| crystal | system | method | remark | mole fraction at T(P_vap = 1 Torr) |
|---|---|---|---|---|
| gaseous ZnC10H20N2S4 in the saturated vapor over solid Zn2(S2CNEt2)4 | molecular crystal, space group P21/c, 2 formula units per primitive cell | r2SCAN+rVV10//rev-vdW-DF2 | the same calculation in rev-vdW-DF2 missed its lab check on differences between like compounds; melting and decomposition are ignored | 1 |
| gaseous RuC4O4 in the saturated vapor over solid Ru3(CO)12 | molecular crystal, space group P21/c, 4 formula units per primitive cell | PBE0-D4//rev-vdW-DF2 | the same calculation in rev-vdW-DF2 missed its lab check on differences between like compounds; melting and decomposition are ignored; this method overstates metal-organics' vapor pressures, on average over tenfold | 5.1e-11 |
| gaseous TiC6Cl2H14O2 in the saturated vapor over solid Ti2(OiPr)4Cl4 | molecular crystal, space group P21/c, 2 formula units per primitive cell | rev-vdW-DF2 | this method missed its lab check on differences between like compounds; melting and decomposition are ignored; this method overstates metal-organics' vapor pressures, on average over tenfold; a very soft mode may overstate the entropy and pressure; this functional's sublimation energies depend on the pseudopotentials | 1 |
| gaseous Al3(OMe)3Cl6 in the saturated vapor over solid Al3(OMe)3Cl6 | molecular crystal, space group P21/c, 4 formula units per primitive cell | rev-vdW-DF2 | this method missed its lab check on differences between like compounds; melting and decomposition are ignored; this method overstates metal-organics' vapor pressures, on average over tenfold; this functional's sublimation energies depend on the pseudopotentials | 1 |
| gaseous Al2(C7H10F6NO2)2(Me)4 in the saturated vapor over solid Al2(C7H10F6NO2)2(Me)4 (C7H10F6NO2 has SMILES COCCNCC([O-])(C(F)(F)F)C(F)(F)F) | molecular crystal, space group P21/c, 2 formula units per primitive cell, hypothetical packing copied from the In analogue | r2SCAN-D4//rev-vdW-DF2 | the same calculation in rev-vdW-DF2 missed its lab check on differences between like compounds; melting and decomposition are ignored; this method overstates metal-organics' vapor pressures, on average over tenfold | 9.8e-08 |
| gaseous MnC5O5 in the saturated vapor over solid Mn2(CO)10 | molecular crystal, space group C2/c, 2 formula units per primitive cell | r2SCAN+rVV10//rev-vdW-DF2 | the same calculation in rev-vdW-DF2 missed its lab check on differences between like compounds; melting and decomposition are ignored | 1.6e-06 |
| gaseous Ta2(OiPr)8(OMe)2 in the saturated vapor over solid Ta2(OiPr)8(OMe)2 | molecular crystal, space group P-1, 1 formula unit per primitive cell | rev-vdW-DF2 | this method missed its lab check on differences between like compounds; melting and decomposition are ignored; this method overstates metal-organics' vapor pressures, on average over tenfold; a very soft mode may overstate the entropy and pressure; this functional's sublimation energies depend on the pseudopotentials | 0.0098 |
| gaseous Hf2(NMe2)8 in the saturated vapor over solid Hf2(NMe2)8 | molecular crystal, space group C2/c, 2 formula units per primitive cell | r2SCAN-D4//rev-vdW-DF2 | the same calculation in rev-vdW-DF2 missed its lab check on differences between like compounds; melting and decomposition are ignored; this method overstates metal-organics' vapor pressures, on average over tenfold; a very soft mode may overstate the entropy and pressure | 1.2e-10 |
| gaseous ZnCl2 in the saturated vapor over solid ZnCl2 | framework structure, space group I-42d, 2 formula units per primitive cell | rev-vdW-DF2 | this method missed its lab check on differences between like compounds; melting and decomposition are ignored; this functional's sublimation energies depend on the pseudopotentials | 1 |
| gaseous ZnC10H23NO in the saturated vapor over solid Zn2(C8H18NO)2(Et)2 (C8H18NO has SMILES CC(CN(C)C)C(C)(C)[O-]) | molecular crystal, space group P21/c, 2 formula units per primitive cell | rev-vdW-DF2 | this method missed its lab check on differences between like compounds; melting and decomposition are ignored; this method overstates metal-organics' vapor pressures, on average over tenfold; this functional's sublimation energies depend on the pseudopotentials | 0.010 |
| gaseous Zn2(C6H12NS2)4 in the saturated vapor over solid Zn2(C6H12NS2)4 (C6H12NS2 has SMILES CCN(C(=S)[S-])C(C)C) | molecular crystal, space group P21/c, 2 formula units per primitive cell | r2SCAN-D4//rev-vdW-DF2 | the same calculation in rev-vdW-DF2 missed its lab check on differences between like compounds; melting and decomposition are ignored; this method overstates metal-organics' vapor pressures, on average over tenfold | 6.5e-07 |
| gaseous CdCl2 in the saturated vapor over solid CdCl2 | layered structure, space group R-3m, 1 formula unit per primitive cell | PBE0-D4//rev-vdW-DF2 | the same calculation in rev-vdW-DF2 missed its lab check on differences between like compounds; melting and decomposition are ignored | 1 |
| gaseous OsC8F6HN2O3 in the saturated vapor over solid Os2(C5HF6N2)2(CO)6 (C5HF6N2 has SMILES FC(F)(F)c1cc(C(F)(F)F)[n-]n1) | molecular crystal, space group P-421m, 2 formula units per primitive cell | r2SCAN+rVV10//rev-vdW-DF2 | the same calculation in rev-vdW-DF2 missed its lab check on differences between like compounds; melting and decomposition are ignored | 2.9e-18 |
| gaseous Ga2(OtBu)6 in the saturated vapor over solid Ga2(OtBu)6 | molecular crystal, space group P-1, 1 formula unit per primitive cell, hypothetical packing copied from the In analogue, an ordered model of a disordered crystal | r2SCAN+rVV10//rev-vdW-DF2 | the same calculation in rev-vdW-DF2 missed its lab check on differences between like compounds; melting and decomposition are ignored | 1 |
| gaseous Cu2(C11H23N2O)2 in the saturated vapor over solid Cu2(C11H23N2O)2 (C11H23N2O has SMILES CC(C)N=C([N-]C(C)C)OC(C)(C)C) | molecular crystal, space group Pbca, 4 formula units per primitive cell | rev-vdW-DF2 | this method missed its lab check on differences between like compounds; melting and decomposition are ignored; this method overstates metal-organics' vapor pressures, on average over tenfold; this functional's sublimation energies depend on the pseudopotentials | 1 |
| gaseous Ga2Br6 in the saturated vapor over solid Ga2Br6 | molecular crystal, space group P21/c, 2 formula units per primitive cell | rev-vdW-DF2 | this method missed its lab check on differences between like compounds; melting and decomposition are ignored; a very soft mode may overstate the entropy and pressure; this functional's sublimation energies depend on the pseudopotentials | 0.66 |
| gaseous AlC8H18NO in the saturated vapor over solid Al2(C6H12NO)2(Me)4 (C6H12NO has SMILES CC([O-])=NC(C)(C)C) | molecular crystal, space group C2 | rev-vdW-DF2 | this method missed its lab check on differences between like compounds; melting and decomposition are ignored; this method overstates metal-organics' vapor pressures, on average over tenfold; this functional's sublimation energies depend on the pseudopotentials | 1 |
| gaseous Cr2F4O4 in the saturated vapor over solid CrO2F2 | layered structure, space group P21/c, 4 formula units per primitive cell | r2SCAN-D4//rev-vdW-DF2 | the same calculation in rev-vdW-DF2 missed its lab check on differences between like compounds; melting and decomposition are ignored; the volume may be wrong, to judge by measurements; the crystal's bond lengths may be wrong, to judge by measurements | 8.3e-22 |
| gaseous Ti2(OiPr)6Cl2 in the saturated vapor over solid Ti2(OiPr)6Cl2 | molecular crystal, space group P43212, 4 formula units per primitive cell | PBE0-D4//rev-vdW-DF2 | the same calculation in rev-vdW-DF2 missed its lab check on differences between like compounds; melting and decomposition are ignored; this method overstates metal-organics' vapor pressures, on average over tenfold; a very soft mode may overstate the entropy and pressure | 2.7e-06 |
| gaseous Cd2I4 in the saturated vapor over solid CdI2 | layered structure, space group P-3m1, 1 formula unit per primitive cell | r2SCAN-D4//rev-vdW-DF2 | the same calculation in rev-vdW-DF2 missed its lab check on differences between like compounds; melting and decomposition are ignored | 0.031 |
| gaseous AlBr3 in the saturated vapor over solid Al2Br6 | molecular crystal, space group P21/c, 2 formula units per primitive cell | r2SCAN-D4//rev-vdW-DF2 | the same calculation in rev-vdW-DF2 missed its lab check on differences between like compounds; melting and decomposition are ignored; a very soft mode may overstate the entropy and pressure | 1.1e-05 |
| gaseous CuC10H21N2 in the saturated vapor over solid Cu2(C10H21N2)2 (C10H21N2 has SMILES CCC(C)N=C(C)[N-]C(C)CC) | molecular crystal, space group C2/c, 2 formula units per primitive cell, an ordered model of a disordered crystal | r2SCAN+rVV10//rev-vdW-DF2 | the same calculation in rev-vdW-DF2 missed its lab check on differences between like compounds; melting and decomposition are ignored; the crystal's structure is less sure, from a coarse mesh; a very soft mode may overstate the entropy and pressure | 4.1e-19 |
| gaseous GaC9H19N2 in the saturated vapor over solid Ga2(C7H13N2)2(Me)4 (C7H13N2 has SMILES CC(C)[N-]C1=NCCC1) | molecular crystal, space group P21/c, 2 formula units per primitive cell, hypothetical packing copied from the Al analogue | r2SCAN-D4//rev-vdW-DF2 | the same calculation in rev-vdW-DF2 missed its lab check on differences between like compounds; melting and decomposition are ignored; this method overstates metal-organics' vapor pressures, on average over tenfold | 1 |
| gaseous Mo2(O2CCF3)4 in the saturated vapor over solid Mo2(O2CCF3)4 | molecular crystal, space group P-1, 1 formula unit per primitive cell | PBE0-D4//rev-vdW-DF2 | the same calculation in rev-vdW-DF2 missed its lab check on differences between like compounds; melting and decomposition are ignored; this method overstates metal-organics' vapor pressures, on average over tenfold; a very soft mode may overstate the entropy and pressure | 1 |
| gaseous ZrCl4 in the saturated vapor over solid ZrCl4 | chain structure, space group P2/c, 2 formula units per primitive cell | r2SCAN-D4//rev-vdW-DF2 | the same calculation in rev-vdW-DF2 missed its lab check on differences between like compounds; melting and decomposition are ignored | 1 |
| gaseous Zn2(C7H16NO)2(Et)2 in the saturated vapor over solid Zn2(C7H16NO)2(Et)2 (C7H16NO has SMILES CN(C)CCC(C)(C)[O-]) | molecular crystal, space group P21/c, 2 formula units per primitive cell | PBE0-D4//rev-vdW-DF2 | the same calculation in rev-vdW-DF2 missed its lab check on differences between like compounds; melting and decomposition are ignored; this method overstates metal-organics' vapor pressures, on average over tenfold | 1 |
| gaseous WSF4 in the saturated vapor over solid WSF4 | chain structure, space group Pca21, 8 formula units per primitive cell | r2SCAN+rVV10//rev-vdW-DF2 | the same calculation in rev-vdW-DF2 missed its lab check on differences between like compounds; melting and decomposition are ignored | 1 |
| gaseous MoCl5 in the saturated vapor over solid Mo2Cl10 | molecular crystal, space group P-1, 1 formula unit per primitive cell | rev-vdW-DF2 | this method missed its lab check on differences between like compounds; melting and decomposition are ignored; the crystal has an imaginary mode; the crystal's vibrations may need more k-points; the crystal's electronic state is unsure; this functional's sublimation energies depend on the pseudopotentials | 1 |
| gaseous Al2Cl6 in the saturated vapor over solid AlCl3 | layered structure, space group C2/m, 2 formula units per primitive cell | r2SCAN-D4//rev-vdW-DF2 | the same calculation in rev-vdW-DF2 missed its lab check on differences between like compounds; melting and decomposition are ignored | 1 |
| gaseous InC9F6H16NO2 in the saturated vapor over solid In2(C7H10F6NO2)2(Me)4 (C7H10F6NO2 has SMILES COCCNCC([O-])(C(F)(F)F)C(F)(F)F) | molecular crystal, space group P21/c, 2 formula units per primitive cell | r2SCAN-D4//rev-vdW-DF2 | the same calculation in rev-vdW-DF2 missed its lab check on differences between like compounds; melting and decomposition are ignored; this method overstates metal-organics' vapor pressures, on average over tenfold | 0.95 |
| gaseous InC4H12NO in the saturated vapor over solid In2(C2H6NO)2(Me)4 (C2H6NO has SMILES CN(C)[O-]) | molecular crystal, space group P21/c, 2 formula units per primitive cell, hypothetical packing copied from the Ga analogue | r2SCAN+rVV10//rev-vdW-DF2 | the same calculation in rev-vdW-DF2 missed its lab check on differences between like compounds; melting and decomposition are ignored; the real compound may be bridged, and far less volatile | 8.9e-05 |
| gaseous Zr2(C6H18N4Si)2(NMe2)4 in the saturated vapor over solid Zr2(C6H18N4Si)2(NMe2)4 (C6H18N4Si has SMILES CN(C)[Si]([N-2])(N(C)C)N(C)C) | molecular crystal, space group C2/c, 2 formula units per primitive cell | rev-vdW-DF2 | this method missed its lab check on differences between like compounds; melting and decomposition are ignored; this method overstates metal-organics' vapor pressures, on average over tenfold; this functional's sublimation energies depend on the pseudopotentials | 1 |